First-principles data

Within HLE17, a neutral Cu-on-Al antisite (next to 2 Al, 4 Cu, 3 Nb and 3 Ta) in TaNbCu2Al2 [Amm2] (36-atom cell) is found to have a density of states within about 0.4 eV of the Fermi level of 0.768 states/eV per atom. Within DFT (PBEsol), Zn substituting for Fe in D019 Fe3Sn [P63/mmc] (1 in 18) is found to have a density of states within about 0.4 eV of the Fermi level of 0.793 states/eV per atom, a spin polarisation near the Fermi level of -27.18 %, a net spin moment of the cell of 37.29 μB and a largest spin moment on one atom of 2.314 μB.